Calculated properties

orthorhombic CsAuTe [Pmma]; vdW-DF-cx; computed widest gap near the Fermi level: 1.322 eV; computed gap between filled and empty levels: 1.322 eV